DFT results

AlPt7 (P4/mmm) by linear response in PBEsol => total EPC strength 0.49
CrCa2N3 (P-1) by DD-r²SCANH => Eg^dir − Eg (DD-r2SCANH) 0.09 eV